Calculated properties

Compound; Space group; Case; Functional; Result
Pd; Fm-3m; -2% biaxial strain parallel to (001); r²SCAN; "ab-plane ρ × λ 4.136 10⁻¹⁶ Ω m²; product of resistivity and electron mean free path along the c direction 4.239 10⁻¹⁶ Ω m²; energy difference ΔE with respect to the unstrained lattice 4.977 meV per atom; avg. in-plane stress (+ = tension) -2.769 GPa"
TiRhAl2; P-6m2; at the lattice parameters of TiAgAl2; r²SCAN; "ab-plane ρ × λ 9.156 10⁻¹⁶ Ω m²; product of resistivity and electron mean free path along the c direction 17.68 10⁻¹⁶ Ω m²"
hcp Tc; -; -; PW91; "ab-plane ρ × λ 5.687 10⁻¹⁶ Ω m²; product of resistivity and electron mean free path along the c direction 3.906 10⁻¹⁶ Ω m²"
B2 MgAg; Pm-3m; +4.5% biaxial strain parallel to (001); r²SCAN; "ab-plane ρ × λ 9.389 10⁻¹⁶ Ω m²; product of resistivity and electron mean free path along the c direction 9.379 10⁻¹⁶ Ω m²; energy difference ΔE with respect to the unstrained lattice 18.73 meV per atom"
SrAlGe; P-6m2; -; GGA-PBEsol; "ab-plane ρ × λ 16.53 10⁻¹⁶ Ω m²; product of resistivity and electron mean free path along the c direction 24.58 10⁻¹⁶ Ω m²"
hexagonal close-packed Ti; -; -1.6% biaxial strain parallel to (0001); GGA-PBEsol; "ab-plane ρ × λ 12.98 10⁻¹⁶ Ω m²; product of resistivity and electron mean free path along the c direction 9.512 10⁻¹⁶ Ω m²; energy difference ΔE with respect to the unstrained lattice 5.418 meV per atom; avg. in-plane stress (+ = tension) -3.289 GPa"
hexagonal MgB2; -; +1.6% axial strain along [0001] at fixed cross-section; r²SCAN; "ab-plane ρ × λ 8.574 10⁻¹⁶ Ω m²; product of resistivity and electron mean free path along the c direction 12.04 10⁻¹⁶ Ω m²; energy difference ΔE with respect to the unstrained lattice 2.046 meV per atom; uniaxial stress (tension positive) 4.106 GPa"
MoRuNiAl; P4mm; -; SCAN; "ab-plane ρ × λ 7.130 10⁻¹⁶ Ω m²; product of resistivity and electron mean free path along the c direction 16.94 10⁻¹⁶ Ω m²"